DFT results

r2SCAN+SOC predicts that a S-on-Te substitution (next to 4 Ba and 2 La) in tetragonal Ba1 La1 Te2 (P4/mmm) (1 in 16) has a density of states within about 0.4 eV of the Fermi energy of 0.544 states/eV per atom.
r²SCAN gives an isolated sheet of rhombohedral cobaltic chloride (CoCl$_{3}$) (R$\bar{3}$) (1 layer) an ionization potential of 7.17 eV.
r²SCAN predicts that orthorhombic Ir5 Ti6 (Cmmm) has a formation energy per atom of -0.84 eV/atom.
vdW-DF predicts that an In-on-Ag substitution in orthorhombic Ag1 Mo5 Nb1 Pt1 (Pmm2) (1 in 4) (remark: doubtful: it includes the strain energy of another functional's geometry) has an energy of substitution of -0.59 eV.
GAM predicts that the (10-10) surface of Pd5Ni (R32) (4.0 Å film) (remark: doubtful: it includes the strain energy of another functional's geometry) has a surface formation energy of 1.37 J/m².
LDA gives the (100) surface of Nb2Ni (I4/mcm) (9.2 Å film) (remark: doubtful: it includes the strain energy of another functional's geometry) a surface formation energy of 2.81 J/m².
r²SCAN gives tetragonal Co3 Mn1(100) surface (I4/mmm) (6.9 Å film) a density of states within about 0.2 eV of the Fermi energy of 0.744 states/eV per atom, an electron spin polarization in an energy window around E$_{F}$ of -47.32 % and a largest on-site spin moment of 3.892 Bohr magnetons.
r²SCAN gives cubic Ag1 Mg1 Sn1(110) surface (F$\bar{4}$3m) (4.6 Å film) a mean nearest-neighbour distance of 2.740 angstrom, a film thickness t from the outermost nuclear positions of 2.316 angstrom and a minimum interatomic distance of 2.706 angstrom.
r2SCAN+SOC gives an Y-on-Sr substitution (16-fold site) in rhombohedral Ga9 Sr5 (R$\bar{3}$m) (1 in 10) a density of states within about 0.4 eV of the Fermi energy of 0.347 states/eV per atom.
mTASK predicts that a neutral W-on-Nb antisite defect (next to 4 Nb and 4 W) in rhombohedral Nb3 W4 (R$\bar{3}$m) (28-atom cell) has a density of states within about 0.4 eV of the Fermi energy of 0.491 states/eV per atom.
r²SCAN predicts that monoclinic Co2 Fe1 Pd2 (Cm) has a density of states within about 0.4 eV of the Fermi energy of 0.813 states/eV per atom, an electron spin polarization in an energy window around E$_{F}$ of -65.48 % and a largest on-site spin moment of 3.068 Bohr magnetons.
MACE-MPA-0 (machine-learned potential) predicts that monoclinic Cd2 In1 Na1 S4 (Cm) has a formation energy per atom of -0.73 eV/atom.
r²SCAN gives trigonal Ni5 Pd1(11$\bar{2}$0) surface (P$\bar{3}$m1) (7.6 Å film) a net magnetic moment μ of 0.67 μB/atom.
MACE-MPA-0 (machine-learned potential) predicts that trigonal Cu1 Pd2 Pt3 (P$\bar{3}$m1) has an elastic stiffness coefficient c$_{44}$ of 48.15 GPa, a Poisson's ratio (Hill) of 0.355, a longitudinal wave speed c$_{L}$ in a polycrystal of 4.248 km/s, a transverse wave speed c$_{T}$ in a polycrystalline solid of 2.012 km/s and an elastic Debye temperature θ$_{D}$ of 273.5 K.
PET-OMat-S (machine-learned potential) predicts that rhombohedral Au1 H2 Li1 (R$\bar{3}$m) has a volume per atom of 10.7 Å³ per atom.
MACE-MPA-0 (machine-learned potential) gives rhombohedral Cd1 Mg2 Te4 Zn1(11$\bar{2}$0) surface (R3m) (6.7 Å film) a surface formation energy of 0.25 J/m².
r2SCAN+rVV10 gives orthorhombic Hg3 S1 Te2(010) surface (Imm2) (6.7 Å film) a calculated energy gap of 1.02 eV.
r²SCAN gives Ga substituting for Zn in La2FeZnC (P4/mmm) (25% Ga) (remark: doubtful: the cells may be in different spin or electronic states, so their differences needn't come from the stated change) a mean dopant–neighbour distance over the 8 closest atoms of 3.252 angstrom.
HISS predicts that orthorhombic Hf1 Zn4 Zr1 (Immm) has a density of states within about 0.2 eV of the Fermi energy of 0.446 states/eV per atom.
rVV10 predicts that tetragonal In8 La2 Rh1 (P4/mmm) (remark: doubtful: the average over energy may be far from the value at the Fermi level itself, and can even change the other way) has a density of states within about 0.4 eV of the Fermi energy of 0.470 states/eV per atom.
r2SCAN+SOC gives orthorhombic Cd5 S2 Te3 (Imm2) a harmonic mean of the directional hole effective masses of 0.213 m0.
PET-OMAD-S (machine-learned potential) predicts that orthorhombic Ta5 W1(010) surface (Cmmm) (20.8 Å film) has a surface formation energy of 2.54 J/m².
r²SCAN predicts that rhombohedral Ag1 Mg4 Pt2(0001) surface (R$\bar{3}$m) (14.2 Å film) has a work function φ of 3.18 eV.
PBEsol predicts that the neutral Ta vacancy in trigonal N3 Nb2 Ta1 (P$\bar{3}$m1) (48-atom cell, from the pure elements) has a defect formation enthalpy ΔH$_{f}$ of 1.70 eV.
r²SCAN gives rhombohedral Co1 O6 Pt1 Sr3 (R$\bar{3}$c) a largest on-site spin moment of 2.605 Bohr magnetons.
r2SCANh predicts that a Ge-on-Si substitution in hexagonal tungsten silicide (P6$_{2}$22) (1 in 18) has a calculated largest gap near E$_{F}$ of 0.521 eV and a calculated occupied-unoccupied gap of 0.521 eV. When WSi2 (hexagonal, P6222) is measured, the band gap is 0.4 eV (film, thermal gap from intrinsic region above 800 K, metastable phase, sheet resistivity vs temperature).
SevenNet-l3i5 (machine-learned potential) predicts that an Ir-on-Bi substitution in trirutile-type MgBi$_{2}$O$_{6}$ (1 in 8) has an energy of substitution of 0.50 eV.
PBEsol predicts that trigonal C4 Si1 Ta1 Ti2 (P3m1) (remark: without LO-TO splitting) has a maximum zone-center phonon frequency (no LO-TO splitting) of 753 cm⁻¹.
PET-MAD-S 1.6 (machine-learned potential) gives monoclinic B4 Ta3 V1 (Cm) a formation energy per atom of -0.87 eV/atom.
LDA (VWN) gives Pt substituting for Rh in ScRhSi3 (Cmmm) (25% Pt) a density of states within about 0.4 eV of the Fermi energy of 0.399 states/eV per atom.
BLYP gives Pt substituting for Pd in CaPdRuGe2 (I-4m2) (1 in 5) (remark: doubtful: it includes the strain energy of another functional's geometry) an energy of substitution of -0.27 eV.
r2SCAN+rVV10 predicts that rhombohedral Mn3 Pt1 S8 (R$\bar{3}$m) has a harmonic mean of the directional hole effective masses of 1.456 m0 and a largest on-site spin moment of 3.127 Bohr magnetons.